harmonic transition-state theory on rev-vdW-DF2 gives the reaction CH3CH* → CH2CH* + H* on Ru(10-11) (remark: this method missed its lab check on barriers) a log10 of the forward rate constant in s⁻¹ (200 °C) of 9.7, a log10 of the forward rate constant in s⁻¹ (300 °C) of 10.2, a log10 of the forward rate constant in s⁻¹ (400 °C) of 10.5 and a log10 of the backward rate constant in s⁻¹ (300 °C, per site at unit coverages) of 7.5.